DFT results

Task: estimate the ωB97X-D3(BJ) result for gaseous Sc(OH)2Br.
Answer: permanent electric dipole moment (μ) 3.92 D

Task: estimate the ωB97X-D3(BJ) result for gaseous MoH(NHSiH2NHSiH3)Cp2.
Answer: permanent electric dipole moment (μ) 4.22 D

Q: What does rev-vdW-DF2 give for gaseous C10H20ClN2Sb (SMILES CC(C)(C)[N]1C=C[N](C(C)(C)C)[Sb]1[Cl]) (from the crystal with space group Pbca, 8 formula units per primitive cell) (remark: the crystal's bond lengths may be wrong, to judge by measurements)?
A: The net dipole moment is 3.68 D, the minimum harmonic wave number is 44 cm-1, the mean Sb–Cl bond distance is 2.559 Å and the mean Sb–N bond distance is 2.048 Å.

Q: What does ωB97X-D3(BJ) give for gaseous WO(CH3CH2O)Cl3?
A: The permanent electric dipole moment (μ) is 4.30 D.

Q: What does ωB97X-D3(BJ) give for gaseous SiCl2(NH2)2?
A: The permanent electric dipole moment (μ) is 2.42 D.

Q: What does ωB97X-D3(BJ) give for gaseous Pt(SiCl3)(acac) (acac: acetylacetonate)?
A: The permanent electric dipole moment (μ) is 3.54 D.

Q: What does ωB97X-D3(BJ) give for gaseous SiCl(CH3)(NH2)2?
A: The permanent electric dipole moment (μ) is 2.16 D.

Q: What does rev-vdW-DF2 give for gaseous Ti2(C8H13O3)2(OiPr)6 (C8H13O3 has SMILES CC([O-])=CC(=O)OC(C)(C)C) (from the crystal structure (P-1, Z = 2, primitive cell), Zr-analogue packing assumed (hypothetical))?
A: The net dipole moment is 0.70 D, the mean Ti–O bond distance is 1.984 Å and the average bridged Ti–Ti distance is 3.215 Å.

Task: estimate the ωB97M-V without VV10//ωB97X-D3(BJ) result for gaseous Se(tBu)2 (name: bis(tert-butyl)selenium).
Answer: magnitude of the dipole moment 1.42 D

Q: What does rev-vdW-DF2 give for gaseous Cr(C10H10)(CO)3 (C10H10 has SMILES CC1=Cc2ccccc2C1) (derived from the crystal (space group P212121, 4 formula units per primitive cell))?
A: The net dipole moment is 6.64 D, the minimum harmonic wave number is 24 cm-1 and the mean Cr–C bond distance is 2.090 Å.

Task: estimate the rev-vdW-DF2 result for gaseous Ga(C8H13O3)3 (C8H13O3 has SMILES CC([O-])=CC(=O)OC(C)(C)C) (from the crystal structure (P21/c, Z = 4, primitive cell), Al-analogue packing assumed (hypothetical)).
Answer: net dipole moment 3.71 D and mean Ga–O bond distance 1.979 Å

Task: estimate the ωB97X-D3(BJ) result for gaseous Rh(CH3N(CH3)NH)Cl2.
Answer: permanent electric dipole moment (μ) 8.65 D

Task: estimate the ωB97M-V without VV10//ωB97X-D3(BJ) result for gaseous CoCp(chd) (name: (1,3-cyclohexadiene)(cyclopentadienyl)cobalt).
Answer: magnitude of the dipole moment 0.46 D

Q: What does rev-vdW-DF2 give for gaseous BiF5 (derived from the crystal (space group I4/m, 1 formula unit per primitive cell)) (remark: the crystal's bond lengths may be wrong, to judge by measurements)?
A: The net dipole moment is 0.00 D and the minimum harmonic wave number is 68 cm-1.

Task: estimate the ωB97M-V without VV10//ωB97X-D3(BJ) result for gaseous VH(NHMe)3 (name: hydridotris(methylamido)vanadium).
Answer: magnitude of the dipole moment 2.08 D

Task: estimate the rev-vdW-DF2 result for gaseous Gd(C9H15O2)3(phen) (C9H15O2 has SMILES CC(C)C(=O)C=C([O-])C(C)C) (from the crystal structure (P21/c, Z = 4, primitive cell), Dy-analogue packing assumed (hypothetical)).
Answer: net dipole moment 6.36 D, mean Gd–O bond distance 2.336 Å and mean Gd–N bond distance 2.598 Å

Q: What does ωB97X-D3(BJ) give for gaseous Ir(SiH3)(PF3)4?
A: The permanent electric dipole moment (μ) is 1.01 D.

Q: What does rev-vdW-DF2 give for gaseous Hf(C6H6NO)2(OtBu)2 (C6H6NO has SMILES [O-]Cc1ccccn1) (from the crystal structure (P21/c, Z = 8, primitive cell), Ti-analogue packing assumed (hypothetical))?
A: The net dipole moment is 6.97 D, the mean Hf–O bond distance is 1.991 Å and the mean Hf–N bond distance is 2.390 Å.

Task: estimate the ωB97X-D3(BJ) result for gaseous PtH(CH2CHCH2)2Br.
Answer: permanent electric dipole moment (μ) 5.04 D

Task: estimate the ωB97X-D3(BJ) result for gaseous NbCl2I3.
Answer: permanent electric dipole moment (μ) 0.01 D

Q: What does ωB97X-D3(BJ) give for gaseous Ga(C2H5)2(OH)?
A: The permanent electric dipole moment (μ) is 1.93 D.

Q: What does rev-vdW-DF2 give for gaseous Cr(C8H12BN)(CO)3 (C8H12BN has SMILES C1=CB2CCCCN2C=C1) (from the crystal with space group P21/c, 4 formula units per primitive cell)?
A: The net dipole moment is 6.41 D, the minimum harmonic wave number is 37 cm-1, the mean Cr–C bond distance is 2.042 Å, the mean Cr–B bond distance is 2.359 Å and the mean Cr–N bond distance is 2.196 Å.

Q: What does rev-vdW-DF2 give for gaseous Y(C9H15O2)3(bipy) (C9H15O2 has SMILES CC(C)C(=O)C=C([O-])C(C)C) (from the crystal structure (P-1, Z = 4, primitive cell), Er-analogue packing assumed (hypothetical))?
A: The net dipole moment is 6.07 D, the mean Y–O bond distance is 2.309 Å and the mean Y–N bond distance is 2.569 Å.

Task: estimate the rev-vdW-DF2 result for gaseous La(hmds)(C5Me5)2 (from the crystal with space group P-3, 6 formula units per primitive cell).
Answer: net dipole moment 1.35 D, mean La–N bond distance 2.381 Å and mean La–C bond distance 2.854 Å